transition-state theory on optB88-vdW//r²SCAN+rVV10 (no better than guessing on published processes) run on bare Mo(110) versus amorphous Si3N4 with 4.3 NH2 and 4.3 NH per nm², initial uptake of bis(acetylacetonato)dioxomolybdenum after the inhibitor (dimethylamino)trimethylsilane (100 Pa; a layer with a one-molecule gap in each cell wherever it stays), precursor at 10 Pa (remark: r2SCAN+rVV10 missed its lab check on sticking probabilities; first steps on ideal surfaces, not a film's selectivity; one patch of a glass that a learned potential made; the slab has a lower form; this approach missed its lab check on selectivity; uptake on Mo(110) may be too high; uptake on Si3N4 may be too low) finished: orders of magnitude by which uptake on Mo(110) is faster than on Si3N4 at 150 °C = 0.1, orders of magnitude by which uptake on Mo(110) is faster than on Si3N4 at 250 °C = 0.8, orders of magnitude by which uptake on Mo(110) is faster than on Si3N4 at 350 °C = 1.7